We ran r2SCAN meta-GGA on hexagonal close-packed elemental magnesium (remark: doubtful) and found that its average band velocity magnitude at E_F is 9.241 10⁵ m/s.

When MgAlSi (space group P4/nmm) is calculated with GGA-PBEsol (remark: without LO-TO splitting), the top zone-centre optical mode is 362 cm^-1.